According to r²SCAN, cuprostibite (dicopper antimonide) has an average DOS within approximately ±0.2 eV of the Fermi level of 0.295 states/eV per atom.

According to rev-vdW-DF2, a sheet of Fe2PCl [P4mm] (1 layer) has an average DOS within approximately ±0.2 eV of the Fermi level of 0.743 states/eV per atom, a spin polarization around the Fermi energy of -2.59 % and a maximum site-projected spin moment of 2.182 μB.

At the GGA-PBE level, the (010) W$_{2}$Ag surface [#69] (8.9 Å thick) shows an average DOS within approximately ±0.2 eV of the Fermi level of 0.713 states/eV per atom.

At the GGA-PBEsol level, the (110) surface of Fe2CoNi [Pmmm] (6.2 Å film) shows an average DOS within approximately ±0.2 eV of the Fermi level of 0.904 states/eV per atom, a spin polarization around the Fermi energy of -71.68 % and a maximum site-projected spin moment of 2.874 μB.

According to GGA-PBE, the (110) AuIn$_{2}$ surface [#225] (6.9 Å thick) (remark: doubtful) has an average DOS within approximately ±0.2 eV of the Fermi level of 0.380 states/eV per atom.

At the GGA-PBE level, a (010) film of Ba2AlAs (about 8 Å thick (on the ordered crystal's own axes), with Sn for the outermost Al) shows an average DOS within approximately ±0.2 eV of the Fermi level of 0.865 states/eV per atom.

At the GGA-PBE level, the (11-20) surface of NiCu [P-6m2] (3.7 Å film) shows an average DOS within approximately ±0.2 eV of the Fermi level of 1.631 states/eV per atom.

According to GGA-PBE, the (100) PtPd surface [#12] (18.2 Å thick) has an average DOS within approximately ±0.2 eV of the Fermi level of 2.093 states/eV per atom.

At the r²SCAN level, the (010) Ni$_{2}$AuAg surface [#12] (8.3 Å thick) shows an average DOS within approximately ±0.2 eV of the Fermi level of 0.747 states/eV per atom, a spin polarization around the Fermi energy of -52.38 % and a maximum site-projected spin moment of 0.880 μB.

According to GGA-PBEsol, CeNi$_{2}$Ge$_{2}$ [#139] (remark: doubtful) has an average DOS within approximately ±0.2 eV of the Fermi level of 1.482 states/eV per atom.

According to GGA-PBE, a (111)-oriented surface of Ag (elemental silver) (4.8 Å thick) has an average DOS within approximately ±0.2 eV of the Fermi level of 0.303 states/eV per atom.

At the GGA-PBE level, the (111) fluorite-type PtIn$_{2}$ surface (3.7 Å thick) shows an average DOS within approximately ±0.2 eV of the Fermi level of 0.695 states/eV per atom.

According to r²SCAN, the (100) FeB-type titanium monosilicide surface [#62] (9.7 Å thick) has an average DOS within approximately ±0.2 eV of the Fermi level of 0.502 states/eV per atom.

According to WC, a slab model of the (10$\bar{1}$0) surface of Ta$_{2}$C (ditantalum carbide) (thickness ~8 Å, W replacing the outermost Ta atoms) has an average DOS within approximately ±0.2 eV of the Fermi level of 0.644 states/eV per atom.

According to GGA-PBEsol, MnFe [#221] has an average DOS within approximately ±0.2 eV of the Fermi level of 1.067 states/eV per atom, a mean Fermi velocity ⟨v$_{F}$⟩ of 3.214 10⁵ m/s, a spin polarization around the Fermi energy of 55.03 % and a maximum site-projected spin moment of 1.549 μB.

According to GGA-PBEsol, the (100) surface of Co3Pd [Imm2] (3.9 Å film) has an average DOS within approximately ±0.2 eV of the Fermi level of 1.173 states/eV per atom, a spin polarization around the Fermi energy of -71.54 % and a maximum site-projected spin moment of 1.997 μB.